{"compound": "zinc-blende GaAs", "space_group": "F-43m", "system": "C on As's site next to a vacancy of As, net spin 1 μB at charge +1 and 0 μB at charge 0", "method": "HISS", "remark": "one charge is never the lowest (negative U); one vibration describes it poorly; from an extrapolated curve; such barriers missed their lab check, and real ones can be far lower", "Marcus capture barrier (hole capture at charge 0) [eV]": 0.05}
{"compound": "bare anatase TiO2(101)", "system": "reaction SiH2Cl2 → SiH2Cl* + Cl* (dissociative adsorption), 1.16 nm² cell", "method": "r2SCAN+rVV10", "highest occupied level of the slab (before the step, relative to vacuum) [eV]": -7.85, "lowest unoccupied level of the slab (before the step, relative to vacuum) [eV]": -4.97}
{"compound": "reaction chd* → cyclo[CH2CHCHCHCHCH]* + H* on Ru(0001) precovered with 2.9 tmm per nm²", "system": "1.02 nm² cell, chd: 1,3-cyclohexadiene, tmm: trimethylenemethane", "method": "RPBE//rev-vdW-DF2", "energy of the transition state relative to the gas-phase reactant [eV]": 3.55}
{"compound": "adlayer of atomic N on Al/Cu-terminated η2-CuAl(001) (axes b < c < a)", "system": "periodic surface cell of 1.23 square nanometres", "method": "rev-vdW-DF2", "remark": "not checked against measurements; the surface itself rearranges; lies above a mixture of thinner and denser layers in rev-vdW-DF2", "mean formation energy per adsorbate (2.4 per nm², against N2(g)) [eV]": -0.61, "mean formation energy per adsorbate (4.1 per nm², against N2(g)) [eV]": -0.69, "mean formation energy per adsorbate (6.5 per nm², against N2(g)) [eV]": -0.78}
{"compound": "the reaction Al(CH3)3Cl* → Al(CH3)3* + Cl* on Al/Cu-terminated θ-CuAl2(101)", "method": "RPBE//rev-vdW-DF2", "remark": "this method puts whole depositions too far uphill", "reaction energy (each species adsorbed separately) [eV]": -0.15}
{"compound": "Al(111) (clean surface)", "system": "Cl atom (in BCl2; bonded to B) of the adsorbed product of the step BCl3 → BCl2* + Cl*, surface concentration Γ = 0.91 nm⁻²", "method": "RPBE ΔSCF on r2SCAN+rVV10 geometries", "remark": "not checked against measurements; the product may have lower forms", "core-level Cl 2p3/2 binding-energy shift (relative to Cl bonded to B in gaseous BCl3, after adding the adsorbate-free surface's work function) [eV]": -3.87}
{"compound": "4H-SiC", "space_group": "P63mc", "system": "Mg on Si's site next to Si on C's site, 4H polytype, charge +3, spin 1/2, on the quasi-cubic site of C and the quasi-cubic site of Si, about Cs symmetry, nucleus: Si with 4 C at 1.86 to 1.89 Å, 2.86 Å from the atom with the most spin, mean of 3 alike", "method": "HSE06 hybrid DFT", "remark": "the isotropic part lacks core polarization", "principal ²⁹Si hyperfine value (smallest in size) [MHz]": -18.7, "principal ²⁹Si hyperfine value (middle in size) [MHz]": -19.4, "principal ²⁹Si hyperfine value (largest in size) [MHz]": -25.1}
{"compound": "AlH(CH3)2(ad) → Al(CH3)2(ad) + H(ad) on Al/Co-terminated CoAl(110) precovered with 17.6 × 10¹⁴ Co atoms/cm²", "system": "periodic surface cell of 0.91 square nanometres", "method": "r2SCAN+rVV10//rev-vdW-DF2", "remark": "the same calculation in rev-vdW-DF2 missed its lab check on clean surfaces' barriers; the energy of spin polarization is rev-vdW-DF2's; no saddle, as the path falls straight to the products; the slab's lower magnetic state isn't used; a reactant or product has no intact minimum; further bonds break past the saddle", "energy of the proposed path's top relative to the gas-phase reactant [eV]": -2.47}
{"compound": "HfO2", "space_group": "Pca21", "system": "defect pair of Hf-site Si and Hf-site Ti, charge +1, spin 1/2, about C1 symmetry, nucleus: Si with 6 O at 1.77 to 1.86 Å, part of the defect, 1.83 Å from the atom with the most spin", "method": "HSE06 hybrid DFT", "remark": "a lower, rearranged state exists; the electron may be partly the host's own; the isotropic part lacks core polarization", "isotropic ²⁹Si hyperfine coupling a [MHz]": 27.3, "axial ²⁹Si hyperfine coupling b (A∥ = a + 2b) [MHz]": -0.38}
{"compound": "Mn_2 supported on the 0.5 ML (2×1) phase of O chemisorbed in the threefold hollows of W(110)", "system": "lowest-energy configuration found, surface reaction allowed", "method": "r2SCAN+rVV10", "remark": "it reacts with the surface, and a lower structure may well be missing", "shortest Mn-Mn distance within the cluster [Å]": 2.57, "shortest distance to a surface O atom [Å]": 2.04, "net Bader charge on the cluster [e]": 1.28, "net Hirshfeld spin moment on the cluster [μB]": 0.5, "adhesion energy against the free cluster frozen in this shape (positive if bound) [eV]": 5.19}
{"compound": "α-cristobalite SiO2(101) with 4.9 single silanols per nm²", "system": "band of the bend of OH bonded to Si (the higher in wavenumber of 2 such; one mode per cell) at the reacting site after the step O-Hf(C5H5)(OH)2* + H2O → O-Hf(OH)3* + CpH (earlier: HfCp(NMe2)3 binds at O-H and loses NMe2 as HNMe2, then H2O replaces the grafted group's NMe2 with OH, releasing HNMe2 (twice)), 1.6 nm² cell", "method": "DFT (PBEsol)", "remark": "not checked against measurements; the product may have lower forms", "infrared intensity (per cell, field normal to the surface) [km/mol]": 13}
{"compound": "all-amorphous HfO2-on-InGaZn4O7 stack", "system": "O atom (bonded to 3 Zn at 1.98 to 2.08 Å and 1 In at 2.15 Å; 2.9 Å from the defect's centre; 5.7 Å into the amorphous InGaZn4O7 from the interface) at an O vacancy (charge 0; 5.5 Å into the amorphous InGaZn4O7 from the interface) in a stack", "method": "HSE06 ΔSCF", "remark": "atoms' shifts narrowly missed their lab check; one small model of the interface", "core-level O 1s binding-energy shift (relative to the same atom without the defect) [eV]": -0.07}
{"compound": "N diffusion along the coincidence interface of Mo(110) with TiN(001)", "system": "12:10 coincidence cell, rotation angle 26.2°, TiN strained by -1.9% and -4.1%", "method": "r2SCAN meta-GGA", "remark": "this method missed its lab check; an idealized interface", "migration barrier of the interstitial N (along [-111]) [eV]": 1.68, "migration barrier of the interstitial N (along [1-12]) [eV]": 1.76}
{"compound": "Rh(hfac)(CO)2 adsorbed on Rh(211) precovered with 4.5 Si per nm²", "system": "1.78 nm² cell, hfac: hexafluoroacetylacetonate", "method": "rev-vdW-DF2", "net Bader charge on the adsorbate [e]": -2.43, "work function change on adsorption [eV]": 0.40, "highest harmonic wavenumber of the adsorbate [cm-1]": 2996}
{"compound": "single Cu atom adsorbed on Ag(110)", "method": "RPBE", "remark": "the same calculation in r2SCAN+rVV10 missed its lab check on barriers", "hopping diffusion barrier in the easiest direction [eV]": 0.230, "hopping diffusion barrier in the second easiest direction [eV]": 0.923, "barrier for exchange with a surface atom [eV]": 0.233}
{"compound": "H2O2 adsorbed on Si(111), with one Cl on each top Si atom", "system": "coverage 0.87 per nm², intact", "method": "r2SCAN+rVV10", "remark": "not checked against measurements; at best metastable, as a reacted form is lower in r2SCAN+rVV10", "adsorption energy (negative if bound) [eV]": -0.21}
{"compound": "gaseous SF3Br", "system": "name: bromotrifluorosulfur", "method": "binary-encounter-Bethe (BEB) theory on G0W0 levels//ωB97X-D3(BJ)", "remark": "not checked against measurements", "total electron-impact ionization cross section at 12 eV [Å²]": 0.0212, "total electron-impact ionization cross section at 15 eV [Å²]": 0.725, "total electron-impact ionization cross section at 20 eV [Å²]": 2.47, "total electron-impact ionization cross section at 30 eV [Å²]": 5.60, "total electron-impact ionization cross section at 50 eV [Å²]": 8.71, "total electron-impact ionization cross section at 70 eV [Å²]": 9.79}
{"compound": "amorphous phase of Si4O5N2", "system": "reaction Si-N + H2 → Si-H + H-N of one molecule with one Si-N bond, at one 1.84 Å bond picked for a low transition state and for a low product, with the attacked Si bonded to 3 O and 1 N, and the leaving N to 3 Si at angles of 110° and 142° to the bond, with the molecule beside it, before it reacts", "method": "r2SCAN+rVV10", "remark": "a learned potential made the glass", "distance from the attacked Si to the leaving N [Å]": 1.86, "distance from the attacked Si to the molecule's attacking H [Å]": 2.55, "distance from the molecule's attacking H to the transferred H [Å]": 0.74, "distance from the leaving N to the transferred H [Å]": 2.41}
{"compound": "amorphous In-Zn oxide (In:Zn = 1:2)", "system": "O atom (bonded to 1 In and 2 Zn; 3.70 Å from the defect) at an O vacancy holding one H (charge -1; as H on metal; the missing O was bonded to 2 In and 2 Zn; nearest metals Zn at 1.9 Å, In at 1.9 Å, Zn at 2.4 Å, In at 2.6 Å and Zn at 3.0 Å)", "method": "HSE06 on r2SCAN geometries", "remark": "such values missed their lab check; a learned potential made the glass; it may ionize in a larger cell; metals trap two of the electrons, and in HSE06 such forms are almost never as stable as charge +1", "quadrupole coupling C_Q of ¹⁷O [MHz]": -2.47}
{"compound": "wurtzite ZnO", "space_group": "P63mc", "system": "N on O's site next to interstitial Li, charge +1, spin 1/2, about Cs symmetry, nucleus: O with 4 Zn at 1.93 to 2.00 Å, 3.14 Å from the atom with the most spin", "method": "HSE06 hybrid DFT", "net p spin on the atom (in its PAW sphere) [electrons]": 0.033}
{"compound": "silicon–hydrogen bond cleavage by the NH2O⁻ ion in water for silicon modeled as a Si(SiH3)2F-H cluster", "system": "3 additional explicit water molecules, 1 M etchant, associative mechanism", "method": "PBE0-D3(BJ)/SMD//B3LYP-D4", "remark": "this method missed its lab check", "Gibbs energy barrier at 25 °C (largest rise from the reactants or any minimum reached first, even off the path) [kJ/mol]": 66.7, "log10 of the Eyring rate per bond in s⁻¹ (25 °C, 1 mol/L of etchant)": 1.1}
{"compound": "α-AlF3(01-12) at its sixfold-coordinated site", "system": "reaction Al(NH3)2* + 3 F* → Al vacancy + AlF3(NH3)2(g) at a top Al atom (originally bonded to 6 F), in-plane supercell area: 1.92 nm2", "method": "rev-vdW-DF2//r2SCAN+rVV10", "remark": "not checked against measurements; a state may be metastable", "desorption energy of the etch product [eV]": 4.11}
{"compound": "reaction NiCp(NO)* → Ni(cyclo[CCHCHCHCH])(NO)* + H* on Si-terminated NiSi2(111) precovered with 15.6 Si per nm²", "system": "periodic surface cell of 1.15 square nanometres", "method": "harmonic transition-state theory on optB88-vdW//rev-vdW-DF2", "remark": "the same calculation in rev-vdW-DF2 missed its lab check on clean surfaces' barriers; the surface itself rearranges; may be too fast, as any rise to the separated fragments isn't counted", "log10 of the forward rate constant in s⁻¹ (200 °C)": -7.7, "log10 of the forward rate constant in s⁻¹ (300 °C)": -4.1, "log10 of the forward rate constant in s⁻¹ (400 °C)": -1.6, "log10 of the reaction probability per collision from the gas (300 °C)": -6.1}
{"compound": "InGaZnO4 (amorphous, low density, 4.75 g/cm³)", "system": "Ga atom (neighbours O at 1.82, 1.87, 2.04 and 2.12 Å; H at 1.69 Å; nearest metal Zn at 2.72 Å; 1.67 Å from the defect) at an O vacancy holding one H (charge +1; as H on metal; the missing O was bonded to 2 In and 1 Ga; nearest metals Ga at 1.7 Å, In at 2.2 Å, In at 2.3 Å, Ga at 3.0 Å and Zn at 3.1 Å)", "method": "r2SCAN meta-GGA", "remark": "not checked against measurements; a learned potential made the glass; without the cell's charged background, about 0.2 eV higher per unit of positive charge; with the core hole its sign may differ", "initial-state Ga 1s binding-energy shift (relative to its element's mean in the defect-free film) [eV]": 0.18, "initial-state Ga 1s binding-energy shift (relative to the same atom without the defect) [eV]": 0.21}